Calculated properties

With HSE06 (relaxed in HSE06), we obtain for N_O in amorphous Ga-Zn oxide (Ga:Zn = 2:1) (at an O site originally bonded to Ga at 1.87 Å, Ga at 1.90 Å, Ga at 1.94 Å) (remark: a learned potential made the glass; not checked against measurements, and a related check on crystals missed; the RPA puts such levels lower in energy; one site in one model) a (-/+) transition level below the conduction band of 1.80 eV. Calculations on the basal 30° Shockley partial in AlN in P63mc (Burgers vector 1/3⟨1-100⟩, line along ⟨11-20⟩, glide plane (0001), core structure: Al core: glide set, with its core atoms paired along the line; N core: glide set, unreconstructed, dipole array with cores 14 Å apart) with DFT-r2SCAN (remark: not checked against measurements) yield a min. ΔV$_{Voronoi}$/V$_{bulk}$, N core of -3.7 % and a maximum change in atomic Voronoi volume relative to bulk at the N core of 16.8 %. With transition-state theory on HSE06-D3(BJ)//r²SCAN+rVV10, we obtain for bis(dimethylamino)dimethylsilane adsorbed on methylated a-SiO$_2$ slab modeling SiOCH, bearing 2.8 Si-CH$_3$ groups and 1.4 OH groups per nm² (1.45 nm² cell, gas at 10 Pa) (remark: not checked against measurements; one patch of a glass that a learned potential made; the slab may have a lower form) a base-10 logarithm of the equilibrium fractional coverage of the intact adsorbate at 250 °C, without reactions of -5.7. With r²SCAN + a Boltzmann size-effect model, we obtain for fluorite-type CoSi$_2$ ((110) top surface, current in that plane and perpendicular to [1-10], single crystal with fully diffuse surfaces) (remark: not checked against measurements; its bulk resistivity comes from a calculation that missed its lab check) a thin-film resistivity at 295 K and 5 nm thickness of 16.1 uOhm cm, a thin-film resistivity at 295 K and 10 nm thickness of 12.6 uOhm cm and a thin-film resistivity at 295 K and 20 nm thickness of 10.7 uOhm cm. With rev-vdW-DF2, we obtain for the band of the symmetric C-H stretch of CH3 bonded to Si (one mode per cell) at the reacting site after the step SiH3CH3(g) → SiH2CH3* + H* (at neighbouring atoms of two dimers in one row (bare Si and bare Ge)) on clean Si(001)-2×1 (2.4 nm² cell) (remark: the product may have lower forms) a harmonic normal-mode frequency of 2921 cm-1. With r²SCAN + T-matrix and Boltzmann transport, we obtain for gold replacing magnesium in rock salt MgO (charge -1, no free-carrier scattering, 1e20 defects/cm³) (remark: this method missed its lab check on dopants that give free carriers; the defect's scattering is probably a little low; may not be converged in the phonon mesh) a suppression of the phonon thermal conductivity at 300 K of 32 % and an extra thermal resistivity at T = 300 K of 8.9 m K/kW. Calculations on SiMe3Cl adsorbed on fluorinated bixbyite Y2O3(111), with 3.1 bridging F per nm² (coverage 0.52 per nm², reacted: split into SiC3H9 (on O) and Cl (on Y), 1 Si-Cl bond opened) with rev-vdW-DF2//r²SCAN+rVV10 (remark: not checked against measurements; other products may be lower) yield a reaction energy for chemisorption from the gas, with reaction at the surface (negative = exothermic) of -1.74 eV. Calculations on the gas-phase dissociative ionization e⁻ + ZrCl2(NMe2)2 → ZrCl2(NMe2) + NMe2⁺ + 2 e⁻ with r²SCAN-D4//ωB97X-D3(BJ) (remark: not checked against measurements; a ground state's spin is unsure; the ion is taken intact, though it has a lower isomer) yield a minimum energy thermochemically required for the reaction at 0 K of 12.21 eV. With B3LYP-D4/C-PCM with 12 explicit outer waters, we obtain for [Au(S$_2$O$_3$)(H$_2$O)]⁻ in aqueous solution (linear, singlet, ligand bound by 1 S; ligand, in any protonation state: thiosulfate) an avg. d(Au–S_ligand) of 2.280 Å, an Au–water bond distance (avg.) of 2.112 Å, a number of solute–outer water hydrogen bonds with the solute as donor of 2 and a number of HOH···solute hydrogen bonds from the outer waters of 8. With rev-vdW-DF2, we obtain for SiCl$_3$CH$_3$ on Si-terminated Mo$_3$Si(110) an adsorption-induced change in zero-point energy of 0.01 eV, a Bader charge on the adsorbate (net) of -0.04 e, a change in work function due to adsorption of one adsorbate per 1.35 nm² of -0.19 eV and a highest harmonic wavenumber of the adsorbate of 3034 cm-1. With ωB97M-V//ωB97X-D3(BJ), we obtain for WCl$_5$(AsH$_3$)⁻(g) → WCl$_5$⁻(g) + AsH$_3$(g) (remark: not checked against measurements; far from the other functionals) a 0 K dissociation energy of 0.43 eV. With harmonic transition-state theory on r²SCAN+rVV10//rev-vdW-DF2, we obtain for Ir(111): IrO(acac)* -> IrO* + acac* (acac: acetylacetonate) (remark: the same calculation in rev-vdW-DF2 missed its lab check on barriers; DFT didn't follow the whole path; the saddle is mainly another motion than the bond's breaking) a decadic logarithm of the forward rate coefficient in s⁻¹ at 200 °C of 7.4, a decadic logarithm of the forward rate coefficient in s⁻¹ at 300 °C of 8.3, a decadic logarithm of the forward rate coefficient in s⁻¹ at 400 °C of 9.0 and a log10 of the backward rate constant in site⁻¹ s⁻¹ at 300 °C and unit coverages of 3.5.